compound & symmetry & case & method & net magnetic moment of the vacancy supercell relative to the pristine supercell [μB] \\
\hline
MoLiN₂ & #160 & V_N× & DFT-r2SCAN & -6.23 \\
HgAg₂GeTe₂Se₂ & #5 & V_Ag× & r2SCAN+rVV10 & 0.00 \\